cubic Y2O3 (Ia-3), Si on Y's site, on the Y site with 6 O neighbours at a mean 2.28 Å, net spin 1 μB at charge 0 and 0 μB at charge -1, in a metastable form at charge 0 by DD-r2SCAN (remark: it has rearranged away from the named sites; one charge is never the lowest (negative U); the host also self-traps holes; such values missed their lab check) => vertical luminescence energy for valence-band hole capture, initial defect charge -1 3.09 eV, E_opt (vertical), hole photoionization to the valence band from charge 0 6.13 eV
bare β-Mo2N-type tetragonal W2N(001), ordered monolayer of the thiol C12H26S (R-SH → RS* + ½ H2, R = dodecyl), 3.64 molecules per nm², 2 per cell by rev-vdW-DF2 (remark: not checked against measurements; the uncoated surface has a lower, rebuilt form) => average reaction energy per adsorbate (uncoated surface and gas as reference, negative = favourable) -3.19 eV, area-normalized reaction energy with respect to the uncoated substrate and the vapor (negative values favorable) -11.6 eV/nm²
α-Al2O3 (R-3c), Hg on Al's site, net spin 1 μB at charge -2 and 0 μB at charge -3 by DD-r2SCAN (remark: such values missed their lab check) => PL band width W(0 K) for hole capture by the -3 state 0.69 eV
hafnon (HfSiO4), Fe substitutional on Hf, charge -2, spin 2, about D2d symmetry, nucleus: O with 1 Si at 1.63 Å and 2 Hf at 2.08 to 2.32 Å, 4.56 Å from the atom with the most spin, mean of 4 alike by DFT-HSE06 => principal component of A(¹⁷O) with the smallest absolute value -0.28 MHz, ¹⁷O A-tensor eigenvalue of intermediate magnitude -0.30 MHz, oxygen-17 hyperfine interaction tensor eigenvalue farthest from zero -0.77 MHz, core contribution to the ¹⁷O Fermi contact term 0.03 MHz
CH3OH on the (110) surface of molybdenum precovered with 6.2 oxygen atoms per nm², 1.12 nm² cell by rev-vdW-DF2 (remark: this method missed its lab check on clean surfaces) => chemisorption or physisorption energy (negative if bound) -0.91 eV, shift in adsorption energy vs. the clean surface (positive if weaker) -0.07 eV
fluorinated m-HfO2(001) with 7.6 bridging F/nm², surface Hf atom (bonded to 4 O and 2 F, and to F of the adsorbate; 1.1 Å below the adsorbate-free surface's top heavy atom) beside intact adsorbed CHF3, coverage 0.95 per nm² by HSE06 ΔSCF on r2SCAN+rVV10 geometries (remark: its lab check passed, but had no case like this; one of several forms of this termination; the surface is metastable, as it has a lower form; its calibration, in a metal, may not carry over; less sure for a transition metal in a compound) => BE(Hf 4f7/2) relative to E_vac of the surface prior to adsorption (single-line experimental calibration) 22.83 eV
Si0.5Ge0.5(100)-(2×1):Cl (one Cl per dimer atom), etch step (*Si)SiCl3 → *SiCl + SiCl2(g) (SiCl2 leaving; once the site has reacted with 2 Cl2), at the Si that starts bonded to Cl at 2.05, Cl at 2.05, Cl at 2.06 and Si at 2.46 Å, whose 2.06 Å bond breaks, whose 2.46 Å bond breaks, 1.22 nm² cell by HSE06-D3(BJ)//r2SCAN+rVV10 (remark: r2SCAN+rVV10 missed its lab check on desorption; includes the strain of a crowded layer; may include the relief of strain in an etched pit; one random arrangement of the alloy) => reaction energy (products separated) 1.18 eV, desorption energy of the gas-phase product 0.49 eV
ordered In0.5Al0.5P (P-4m2), Ta substitutional on In by DD-RSH-CAM => nearest-neighbour distance dNN of Ta (neighbour: P), charge +2 2.40 Å, off-centre displacement of the Ta atom at charge +2 0.02 Å, nearest-neighbour distance dNN of Ta (neighbour: P), charge +1 2.42 Å, off-centre displacement of the Ta atom at charge +1 0.01 Å, nearest-neighbour distance dNN of Ta (neighbour: P), charge 0 2.45 Å, off-centre displacement of the Ta atom at charge 0 0.01 Å
OH-terminated α-cristobalite SiO2(101), 4.9 single SiOH/nm², reaction O-SiMe3* + Ti(OiPr)4 → O-Ti(OiPr)3* + SiMe3(OiPr) (inhibitor's displacement; following O-H* + SiMe3(NMe2) → O-SiMe3* + HNMe2; the grafted Si is bonded to one O of the surface), 1.63 nm² cell by rev-vdW-DF2//r2SCAN+rVV10 (remark: not checked against measurements) => adsorption energy before reaction (negative if bound) -1.35 eV, reaction energy ΔE, separated reactants → separated products -0.43 eV, reaction energy ΔE, separated reactants → separated products, at the most favorable site found -0.63 eV, reaction energy from separated reactants to adsorbed products, before desorption -0.68 eV, E_des of the gaseous product 0.25 eV
clean titanium (0001) surface, ordered monolayer of the amine C18H39N (R-NH2 → RNH2*, R = octadecyl), 5.39 molecules per nm², 2 per cell by BEEF-vdW on rev-vdW-DF2 geometries (remark: not checked against measurements; r2SCAN+rVV10's magnetism here may be an artefact) => bare-surface work function Φ0 4.53 eV
elementary step SiH3Cl* → SiH2Cl* + H* on TaSi2(10-12) (Si termination) with CH3 pre-adsorbed at 7.9 per nm², 1.53 nm² cell by harmonic transition-state theory on RPBE//rev-vdW-DF2 (remark: the surface itself rearranges; the layer has a lower arrangement that the search missed) => base-10 logarithm of the per-site reverse rate constant in s⁻¹ at 300 °C and unit coverages 3.8
β-Si3N4(0001) surface terminated with 6.0 NH2 and 6.0 NH per nm², band of the scissor of NH2 bonded to Si (one mode per cell) at the reacting site before the step N-H* + B2H6 → N-B2H5* + H2, 1.5 nm² cell by rev-vdW-DF2 (remark: such values missed their lab check in r2SCAN+rVV10) => ω_harm 1479 cm⁻¹
Ni2Si (Pnma), Ru on Ni's site, the lowest of the inequivalent sites, rich limits set by the pure elements or spontaneous vacancies, ignoring other compounds by optB86b-vdW on r2SCAN geometries (remark: not checked against measurements) => Ru impurity formation energy in the Ni-rich limit, referenced to bulk Ru 0.13 eV, Ru impurity formation energy in the Si-rich limit, referenced to bulk Ru -0.68 eV
YAl3N4 (Cm), Ba substitutional on Al, an ordered alloy, on the 2a site with 4 N neighbours at a mean 1.96 Å by DD-RSH-CAM => nearest-neighbour distance dNN of Ba (neighbour: N), charge +1 2.46 Å, off-centre displacement of the Ba atom at charge +1 0.11 Å, nearest-neighbour distance dNN of Ba (neighbour: N), charge 0 2.48 Å, off-centre displacement of the Ba atom at charge 0 0.17 Å, nearest-neighbour distance dNN of Ba (neighbour: N), charge -1 2.48 Å, off-centre displacement of the Ba atom at charge -1 0.10 Å
aqueous conversion of [WO2(C6H4NO2)(OH)2]⁻ (distorted octahedral, singlet, ligand bound by 1 carboxyl O and 1 ring N) to [WO3(C6H4NO2)(H2O)]⁻ (octahedral, singlet, ligand bound by 1 carboxyl O and 1 ring N), balanced by liquid water; ligand, in any protonation state: picolinate by ωB97M-V/SMD//B3LYP-D4 with no outer waters (remark: not checked against measurements) => standard ΔG at 25 °C 13.2 kJ mol⁻¹
MoSi2 (I4/mmm), Si-site vacancy by DFT-r2SCAN (remark: not checked against measurements) => migration volume along c 4.5 Å3, Vineyard attempt frequency along c 6.1 THz, unstable-mode frequency (magnitude) at the saddle point for diffusion along [001] 5.5 THz
I-covered Ge(100) at 9.4 I atoms/nm², starting from the clean p(2×2) buckled-dimer surface, reaction 1/2 I2(g) → I(surface), 1.28 nm² cell by r2SCAN+rVV10 (remark: this method missed its lab check on metals; a rebuilt layer, which a real surface needn't reach) => mean ΔE_rxn from zero up to this coverage -1.15 eV, interval-averaged reaction energy (coverage from 7.8/nm² to the current coverage) -0.48 eV
β-Ga2O3 (C2/m), interstitial C atom, charge +1, spin 1/2, about C1 symmetry, nucleus: O with 1 C at 1.40 Å and 2 Ga at 1.93 to 2.10 Å, 1.4 Å from the atom with the most spin by DFT-HSE06 (remark: this charge is never the stable one) => ¹⁷O isotropic hyperfine coupling constant -15.8 MHz, ¹⁷O dipolar hyperfine coupling T (A∥ = a_iso + 2T) -14.4 MHz, spin density integrated over the atom's Voronoi cell 0.080 electrons, site-projected net spin of s character (PAW sphere) 0.002 electrons, spin-up minus spin-down p occupation in the atom's PAW sphere 0.050 electrons
GaP, P-vacancy-assisted migration of P-site Se, path: the lowest for long-range travel, charge -2 by DFT-r2SCAN (remark: a rival form or path lies close; it may have changed its form; not checked against measurements) => Em at -2% biaxial (001) in-plane strain, most favourable orientation 3.046 eV
reaction TaH(NH3)Cp2* → Ta(NH3)Cp2* + H* on N-terminated ε-TaN(10-11) by r2SCAN+rVV10//rev-vdW-DF2 (remark: the same calculation in rev-vdW-DF2 missed its lab check; an adsorbate's ring lies on the surface, and has nearly left its metal; the barrier may be far too high, as the path may not begin at the reactant's lowest pose) => forward activation barrier from the adsorbed reactant 0.54 eV
polar orthorhombic (Pca21) Hf0.5Zr0.5O2 with N on 3.12% of the anion sites and F on 3.12% of the anion sites, stress-free, one quasi-random Hf16Zr16O60N2F2 cell by DFT-PBEsol (remark: not checked against measurements) => unit-cell dimension a 5.242 Å, unit-cell parameter b 5.042 Å, unit-cell parameter c 5.072 Å
tetragonal (P42/nmc) HfO2 with La on 6.25% of the cation sites and compensating vacancies on 1.56% of the O sites, clamped to the polar phase's (111) plane at +3% biaxial strain, in its own lowest orientation, one quasi-random Hf30La2O63 cell by DFT (LDA) (remark: the same calculation in r2SCAN+rVV10 missed its lab check; the tetragonal cell is distorted, and is tetragonal only on average) => energy above the polar Pca2_1 film -7.8 meV per formula unit
α-In2Se3-type single layer of AlInSSe2 whose five atomic planes run Se, Al, S, In, Se from the bottom up, the polar form is the one with its fourfold metal below, in a form with sixfold metals and the middle anion off-centre, on its own relaxed lattice by DFT-PBEsol (remark: not checked against measurements) => E − E_polar 129.54 meV per 5-atom cell
Si, substitutional Se atom, neutral, 1e20 defects/cm³ by PBEsol (partly with r2SCAN force constants) + T-matrix and Boltzmann transport (remark: the same calculation in r2SCAN missed its lab check; rough, as its electronic state depends on the k-points; the force constants are rough; sensitive to a small gap between the defect's levels) => mean phonon-defect scattering rate at 1 THz (force-constant perturbation only) 0.40 ns⁻¹, mean phonon-defect scattering rate at 1.5 THz (force-constant perturbation only) 2.4 ns⁻¹, mean phonon-defect scattering rate at 2 THz (force-constant perturbation only) 11 ns⁻¹, mean phonon-defect scattering rate at 3 THz (force-constant perturbation only) 160 ns⁻¹, mean phonon-defect scattering rate at 4 THz (force-constant perturbation only) 91 ns⁻¹, mean phonon-defect scattering rate at 6 THz (force-constant perturbation only) 80 ns⁻¹